DFT results

Crystal	Space group	Case	Method	Remark	Result
ordered Al0.5In0.5P0.25As0.25Sb0.5	Fmm2	+2% uniaxial deformation along [100]	HSEsol	-	theoretical lowest direct band-gap energy E_dir 1.027 eV; E_strained − E_unstrained 2.955 meV atom⁻¹; uniaxial stress (tension positive) 1.724 GPa
Zr2CrAu	Fm-3m	-	DFT (PBEsol)	-	volume per atom 17.8 Å3/atom
BaMgAg2	R-3m	-	SOGGA	-	volume per atom 27.1 Å3/atom
Y3PdGa2	P4/mmm	-	HSE06 hybrid DFT	-	DOS within ~0.2 eV of E_F 0.347 states/eV per atom
Sc3GeSe2	Immm	-	LDA (VWN)	-	DOS within ~0.2 eV of E_F 0.338 states/eV per atom
Ir2PtCuAl2	C2	-	SOGGA11	-	volume per atom 14.1 Å3/atom
SrAuSb	P-6m2	-1.6% uniaxial deformation along [11-20]	r2SCAN meta-GGA	without LO-TO splitting	top zone-centre optical mode 155 1/cm
ordered Sn0.2Ge0.8	R3m	-	CHGNet 0.3.0 (machine-learned potential)	-	volume per atom 26.1 Å3/atom
Ca2YS3	P-3m1	-	PET-OMat-S (machine-learned potential)	without LO-TO splitting	top zone-centre optical mode 296 1/cm
ordered Mg0.75Zn0.25O	Pmmm	at p = 12 GPa	DD-r²SCANH	-	theoretical lowest direct band-gap energy E_dir 7.594 eV
HfCuZn	P-6m2	-	WC+SOC	-	DOS within ~0.2 eV of E_F 0.668 states/eV per atom; average Fermi velocity 4.574 10⁵ m/s
NiRuAl2	I-4m2	-	DFT (PBEsol)	-	formation energy per atom -0.45 eV per atom